Computed values

transition-state theory on rev-vdW-DF2//r2SCAN+rVV10 predicts that the reaction Al(CH3)3(g) → Al(CH3)2* + CH3* (dissociative adsorption; Al(CH3)2 goes to the Si rest atom and CH3 to the Si adatom) at an adatom and the nearest rest atom (bare Si and bare Si) on clean Si(111)-2×2 adatom surface (cell cross-section 1.54 nm² parallel to the surface) (remark: r2SCAN+rVV10 missed its lab check on barriers) has a log10 of the rate coefficient in s⁻¹ for crossing the barrier out of the adsorbed state at 400 °C of 10.9, a log10 of the rate coefficient in s⁻¹ for crossing the barrier out of the adsorbed state at 600 °C of 11.3, a log10 of the rate coefficient in s⁻¹ for crossing the barrier out of the adsorbed state at 800 °C of 11.6 and a log10 of the rate coefficient in s⁻¹ for crossing the barrier out of the adsorbed state at 1000 °C of 11.8. DD-r2SCAN predicts that iridium incorporated on the titanium sublattice in rutile titanium(IV) oxide in P4_2/mnm (net spin moment: 2 μB for charge +3, 3 μB for charge +2) (remark: the spin is unsure; depends on the cell's size; the host also self-traps holes; such values missed their lab check) has a vertical optical ionization energy, hole to the valence band, initial charge state +3 of 1.06 eV. r2SCAN+rVV10 predicts that the etch step *Mg + *OH + HCl(g) + H2O(g) → *Mg-Cl + H2O(g) + H2O(g) (HCl turning OH into H2O, with H2O as the proton's relay) on hydroxylated MgO(111) slab bearing 13.1 bridging OH per nm² (computational cell spanning 0.91 nm² in the surface plane) (remark: not checked against measurements) has a relative energy of the separated products (separated reactants = 0) of -0.37 eV, a final-state energy relative to the separated reactants (products still adsorbed) of -1.07 eV and a total desorption energy of the two gaseous products of 0.71 eV. LDA predicts that the P42/nmc polymorph of ZrO2 with an overall cation-site Al occupancy of 6.25%, a compensating O-site vacancy fraction of 1.56% and the dopants ordered to fill contiguous cation planes one at a time, perpendicular to the polar polymorph's c axis (Zr30Al2O63 supercell, zero stress) (remark: the same calculation in r2SCAN+rVV10 missed its lab check) has an orientationally averaged static dielectric constant, clamped cell of 36.2, a lowest principal static dielectric constant at constant strain of 21.8, a second-largest principal static permittivity at constant strain of 41.5 and a highest principal static relative permittivity at constant strain of 45.4.